Within TASK on r²SCAN+rVV10 geometries, vanadium-doped 2H-MoTe2 (P63/mmc) at a doping concentration of 1.6×10²¹ cm⁻³ (12.5% of Mo sites) (bulk layered structure, periodically repeated neutral impurities, r2SCAN+rVV10 lattice of the pure host, spin-orbit coupling not included) (remark: not checked against measurements; its carriers are neither clearly free nor bound; the valence band edge is ill-defined) is found to have a first moment of the majority-spin V d-derived conduction-band level, measured from the VBM of 1.28 eV, an E_d,min − E_V for the majority-spin V d level in the conduction band of 0.82 eV, a majority-spin V d band top in the conduction band, referenced to the valence band maximum of 2.26 eV, an occupation of the majority-spin V d level in the conduction band of 0.0 % and a PDOS weight on V of the majority-spin V-d conduction-band level of 38 %.